DFT (r2SCAN) gives an In atom (bonded to 6 O; 3.68 Å from the defect) at an O vacancy (charge +2; the missing O was bonded to 4 In; nearest metals In at 2.2 Å, In at 2.4 Å, In at 2.5 Å, In at 2.7 Å and In at 3.6 Å) in a-InGaZnO (In:Ga:Zn = 4:1:1) (remark: not checked against measurements; a learned potential made the glass; without the cell's charged background, about 0.2 eV higher per unit of positive charge; with the core hole its sign may differ) a ΔEB(In 1s, initial state) with respect to the pristine-film In average of 0.11 eV and an initial-state In 1s core-level binding energy shift relative to the same atom in the defect-free structure of 0.24 eV.
HSE06 ΔSCF on r²SCAN geometries gives the oxygen-aluminum pair (O_i–Al_Si) in 4H-SiC (4H polytype, charge +1, on the Si site with 4 C at 1.88 to 1.89 Å and the C site with 4 Si at 1.88 to 1.90 Å, atom: Al with 1 O at 1.91 Å and 3 C at 1.91 to 1.97 Å, part of the defect) (remark: such values missed their lab check, which had only other elements) an Al 2p XPS chemical shift vs. Al on the Si site (q = -1) of 1.85 eV.
HISS + transition-state theory with r²SCAN prefactors gives hydrogen interstitial defect in amorphous In-Ga-Sn oxide of metal composition In:Ga:Sn = 1:1:1 (mean across sites) (remark: a learned potential made the glass; not checked against measurements; in r2SCAN it would probably ionise first at some sites; a larger cell would probably lower r2SCAN's barrier at some sites) a lg(k/s⁻¹) at 100 °C of the lowest-barrier reaction turning metal-bound H into hydroxyl, q = -1 of -2.5, a lg(k/s⁻¹) at 250 °C of the lowest-barrier reaction turning metal-bound H into hydroxyl, q = -1 of 2.1 and a lg(k/s⁻¹) at 400 °C of the lowest-barrier reaction turning metal-bound H into hydroxyl, q = -1 of 4.7.
r²SCAN+rVV10 gives initially bare CoSi2(111), ending in a Si-Co-Si trilayer, after adsorbing 3.6 Br per nm² (1.10 nm² cell) a work function Φ of 4.84 eV and a work function shift with respect to the unmodified surface of -0.49 eV.
r²SCAN on r²SCAN+rVV10 geometries predicts that a free-standing (001) film of 6 cation layers cut from polar orthorhombic (Pca21) ZrO2 (polar axis c, 1×2 cell, with 2 × (OH⁻ added on the positive face and H⁺ added on the negative face), doped with 1 Y for Zr and 1 interstitial H per 53 Å² cell, dopants in the outermost cation layer at the polarization's negative face) (remark: not checked against measurements) has an E_sol (bixbyite Y2O3 and H2O consumed, monoclinic ZrO2 released) of -1.437 eV per Y.
r²SCAN with HSE06 band edges gives zirconium-site cobalt (Co_Zr) in ordered Hf0.5Zr0.5O2 [P-1, triclinic] (ordered alloy, under the most favorable growth conditions for the defect, Δμ_Co = -1.77 eV and Δμ_Zr = -9.04 eV relative to the elemental phases) (remark: not checked against measurements) an E_f(q = +1, EF = E_VBM) of 1.96 eV, an E_f(q = 0, EF = E_VBM) of 2.84 eV, an E_f(q = -1, EF = E_VBM) of 4.17 eV, an E_f(q = -2, EF = E_VBM) of 6.57 eV, an E_f(q = -3, EF = E_VBM) of 11.80 eV and an energy of defect formation with the Fermi level at the gap centre of 1.19 eV.
hybrid DFT (HSE06) predicts that wz-ZnO with In and compensating vacancies on 8.33% and 4.17% of the cation lattice sites, respectively (stress-free, Zn42In4O48 SQS supercell, one configuration) (remark: the same calculation in r2SCAN+rVV10 missed its lab check) has an ε∞,⊥ of 3.72 and an optical dielectric constant along the c-axis of 3.78.
hybrid DFT (HSE06) gives an C atom in an interstitial position near the boundary between nitrided SiO2 and 4H-SiC polar faces (0.6 Å into the amorphous SiO2 from interface 2, the C face, (000-1), of 4H-SiC against nitrided SiO2, bonded to 2 C at charge +2, bonded to 1 C + 3 Si at charge -2) (remark: one site in one model; its depth differs with its charge; this method missed its lab check) an A_iso(C-13) at the site of maximum spin density, q = -1 of 56.2 MHz.
PBE0-D3(BJ)//ωB97X-D3(BJ) gives the product complex for the gas-phase ligand-exchange reaction Mo(CH2CHCH2)4 + BH3 → MoH(CH2CHCH2)3 + BH2CH2CHCH2 (singlet state) (remark: not checked against measurements) an enthalpy relative to the separated reactants at 298 K of -134.9 kJ mol⁻¹.
rev-vdW-DF2//r²SCAN+rVV10 gives the reaction S(g) → S(surface) on initially bare TiN(100), after adsorbing 16.8 S per nm² (0.71 nm² cell) (remark: not checked against measurements; a rebuilt layer, which a real surface needn't reach; the slab may be too thin) a mean differential reaction energy over the range from zero to this coverage of -3.26 eV.
DFT (r2SCAN) predicts that Sc-substituted polar orthorhombic HfO2 with Sc on 6.25% of cation sites and 1.56% of the O sites vacant to compensate it (epitaxially strained to the (001) plane of the polar phase at 0% biaxial strain, in its own lowest-energy orientation, single Hf30Sc2O63 SQS) (remark: not checked against measurements) has a smallest pseudocubic lattice constant of 5.030 Å, an intermediate edge length of the pseudocubic cell of 5.070 Å and a largest of the three pseudocubic cell lengths of 5.240 Å.
DFT (r2SCAN) gives trivalent Ge center back-bonded to two Ge atoms and one O atom near the Ge(001)/HfO2 interface (0.4 Å into the Ge from interface 2, the lower (001) face of Ge against HfO2, total charge 0, reaction: Ge• + H2O → Ge-OH + H) (remark: one path at one site in one model; the released atom ends up bonded, not free; may include a change elsewhere in the stack; the climb out of an intermediate well exceeds this barrier; more than one step, with one saddle converged; not checked against measurements) a back-reaction barrier, Eb,rev of 0.24 eV.
rev-vdW-DF2 gives chd adsorbed on Mo(110) precovered with 8.0 Cl per nm² (1.12 nm² cell, chd: 1,3-cyclohexadiene) (remark: this method missed its lab check on clean surfaces) an adsorption energy E_ads (negative = bound) of -0.39 eV.
RPBE//rev-vdW-DF2 predicts that Al(C2H5)3 adsorbed on Al-terminated θ-CuAl2(001) precovered with 1.1 hfac per nm² (1.83 nm² cell, hfac: hexafluoroacetylacetonate) (remark: the same calculation in rev-vdW-DF2 missed its lab check on clean surfaces; the surface itself rearranges; the clean surface's cell may differ in width) has a change in adsorbate binding energy from the clean surface (positive = weakened, negative = strengthened) of 0.44 eV.
r²SCAN+rVV10 gives a surface Ru atom (bonded to H and 9 Ru; 1.2 Å below the adsorbate-free surface's top heavy atom) beside reacted ZnEt2 (split into C2H5Zn (on Ru) and C2H5 (on Ru)) on (2×2)-O_hcp/Ru(0001) at θ_O = 0.25 (0.57 nm⁻² coverage) (remark: other products may be lower) an internuclear distance of the ruthenium-hydrogen bond of 2.01 Å, a minimum Ru–Ru bond length of 2.56 Å and a maximum Ru–Ru bond length of 2.72 Å.
PW6B95-D3(BJ)//ωB97X-D3(BJ) predicts that the gas-phase protolysis SiBr4 + (CH3)2NNH2 → SiBr3NHN(CH3)2 + HBr has an enthalpy of reaction at 298 K of 3.5 kJ mol⁻¹.
hybrid DFT (HSE06) gives one N atom replacing one O atom in amorphous Ga-Zn oxide (Ga:Zn atomic ratio 1:1) (remark: a learned potential made the glass; not checked against measurements, and a related check on crystals missed) a site-to-site standard deviation of the +1/-1 thermodynamic transition level of 0.30 eV and a standard deviation σ of the site-resolved (+1/-1) charge-state transition levels referenced to the valence-band maximum of 0.27 eV.
HSE06 ΔSCF on r²SCAN geometries gives the hydrogen-fluorine pair (H_i–F_O) in tetragonal SnO (charge +2, atom: F with 4 Sn at 2.26 to 2.48 Å and 4 O at 2.51 to 2.72 Å, part of the defect) (remark: such values missed their lab check, which had only other elements) a F 1s XPS chemical shift vs. F on the O site (q = +1) of -0.10 eV.
r²SCAN+rVV10 gives the removal of one surface atom as SiCl4(g) on (0001) face of α-quartz SiO2 with 9.7 geminal silanols per nm², after 6.3 OH per nm² were substituted by Cl (1.44 nm² surface cell) (remark: not checked against measurements; a rebuilt layer, which a real surface needn't reach; an upper bound) a ΔE_rem (minimum over sites found, any ligands supplied by the surface) of 1.84 eV.
hybrid DFT (HSE06) gives the nitrogen-nitrogen pair (N_O–N_O) in anatase (TiO2) (charge +1, spin 1/2, about Cs symmetry, nucleus: N with 1 N at 1.31 Å and 3 Ti at 2.05 to 2.23 Å, part of the defect and with the most spin) (remark: this charge is never the stable one) an atomic p spin population ρp (PAW sphere) of 0.236 electrons.
binary-encounter-Bethe (BEB) theory on G0W0 levels//ωB97X-D3(BJ) gives gaseous Zn(OH)(hfac) (name: (hexafluoroacetylacetonato)(hydroxo)zinc) (remark: not checked against measurements) a 100 eV total electron ionisation (EI) cross-section of 21.9 Å², a 200 eV total electron ionisation (EI) cross-section of 20.1 Å², a 500 eV total electron ionisation (EI) cross-section of 13.5 Å² and a 1000 eV total electron ionisation (EI) cross-section of 8.67 Å².
RPBE//rev-vdW-DF2 gives AlH(CH3)2 adsorbed on Al-terminated Al3Ti(110) precovered with 3.6 N(CH3)2 per nm² (1.4 nm² cell) (remark: the same calculation in rev-vdW-DF2 missed its lab check on clean surfaces; the layer rearranges into a higher form than its reference, and a lower one may exist; an adsorbed state may be short-lived; it may split as it lands) an adsorption energy E_ads (negative = bound) of 0.01 eV.
ωB97M-V//ωB97X-D3(BJ) predicts that gaseous PdCpH (name: (cyclopentadienyl)hydridopalladium) has a ground-state 2S + 1 value of 1.
LAK ΔSCF on r²SCAN geometries gives a Ta atom (bonded to 6 N at 1.78 to 2.54 Å; bonded to the added N; in the electrode's outer plane) at interstitial N (2.0 Å into the amorphous SiO2 from the electrode's outer plane) in a stack of amorphous SiO2 between TaN(001) electrodes with 4.0 more O per nm² (remark: atoms' shifts narrowly missed their lab check; one small model of the interface; atoms move off their sites) an EB^F(Ta 4f, solid) − EB^V(Ta 4f, TaF5 gas) of -11.51 eV and a Ta 4f core-electron binding energy (CEBE) minus its mean inside the electrode without the defect of 0.22 eV.